First-principles data

| compound | space group | system | method | result |
|---|---|---|---|---|
| In4GaP5 | #82 | -3% uniaxial deformation along [100] | DFT (PBEsol) | energy relative to the unstrained cell 4.798 meV/atom; uniaxial stress, positive in tension -2.056 GPa |
| TaW3Mo3Al | #146 | - | SCAN | density of states within about 0.2 eV of the Fermi level 0.752 states/eV per atom |